Ca2Ir3As4 in P4mm by MACE-MPA-0 (machine-learned potential) (remark: without LO-TO splitting) -> highest zone-center phonon frequency 225 cm-1
RhCuAl₂ in P4/mmm, No. 123 by r2SCAN -> lowest optical phonon at the zone centre (negative if imaginary) 141.3 cm⁻¹